According to RPBE//rev-vdW-DF2, RhCl(CO)2(ads) → RhCl(CO)(ads) + CO(ads) on Cl-covered Rh(111), initial Cl coverage 6.0 atoms nm⁻² (1.01 nm² surface supercell) (remark: any barrier to entering the layer is left out) has an apparent activation energy relative to the gas-phase reactant of 0.05 eV.

At the r2SCAN+rVV10//rev-vdW-DF2 level, the reaction HCOOH* → COOH* + H* on Mo(110) precovered with 7.1 F per nm² (1.12 nm² cell) (remark: the same calculation in rev-vdW-DF2 missed its lab check on clean surfaces' barriers; the barrier may be too high, as the path starts above the reactants' lowest state; the layer rearranges into a higher form than its reference, and a lower one may exist; any barrier to entering the layer is left out) shows an apparent activation energy relative to the gas-phase reactant of -1.39 eV.

At the optB88-vdW//rev-vdW-DF2 level, HCN* → CN* + H* on the Si-terminated tetragonal MoSi2(112) surface (remark: the same calculation in rev-vdW-DF2 missed its lab check) shows an apparent activation energy relative to the gas-phase reactant of -0.25 eV.

At the RPBE//rev-vdW-DF2 level, Si2H6(a) → SiH3SiH2(a) + H(a) on the Si-terminated (10-12) face of TaSi2 (remark: it probably has a faster way to split; the saddle is mainly another motion than the bond's breaking; further bonds break past the saddle) shows an apparent activation energy relative to the gas-phase reactant of -0.28 eV.

According to optB88-vdW//rev-vdW-DF2, AlH2I* dissociation to AlHI* + H* on the RhAl(110) surface exposing both Al and Rh (remark: the same calculation in rev-vdW-DF2 missed its lab check) has an apparent activation energy relative to the gas-phase reactant of -3.01 eV.

At the r2SCAN+rVV10//rev-vdW-DF2 level, the reaction Ru(acac)2(CO)2* → Ru(acac)(CO)2* + acac* on Ru(0001) precovered with 5.7 NH per nm² (1.59 nm² cell, acac: acetylacetonate) (remark: the same calculation in rev-vdW-DF2 missed its lab check on clean surfaces' barriers; any barrier to entering the layer is left out; DFT didn't follow the whole path) shows an apparent activation energy relative to the gas-phase reactant of -2.00 eV.

At the RPBE//rev-vdW-DF2 level, the reaction CH3CH(CH3)CH3* → CH3C(CH3)CH3* + H* on Ru/Si-terminated CsCl-type RuSi(110) shows an apparent activation energy relative to the gas-phase reactant of 1.90 eV.

According to RPBE//rev-vdW-DF2, the reaction Ni(CO)4* → Ni(CO)3* + CO* on Al/Ni-terminated NiAl(110) precovered with 3.2 CH3 per nm² (0.94 nm² surface supercell) has an apparent activation energy relative to the gas-phase reactant of -0.18 eV.